[r2SCAN, with independent particles] Ge4La3Pd4 (Immm, orthorhombic): film's extinction coefficient k at 248 nm = 1.96, film's refractive index n at 248 nm = 2.03
[r2SCAN with the gap of HSE06, with independent particles] rhombohedral Al4C3 (R-3m, rhombohedral): film's extinction coefficient k at 248 nm = 0.71, film's refractive index n at 248 nm = 3.81
[r2SCAN, with independent particles] AcHg2O (P4/nmm, tetragonal): film's extinction coefficient k at 248 nm = 1.55, film's refractive index n at 248 nm = 0.90
[r2SCAN, with independent particles] Zr8O3N2 (C2/m): film's extinction coefficient k at 248 nm = 1.80, film's refractive index n at 248 nm = 1.96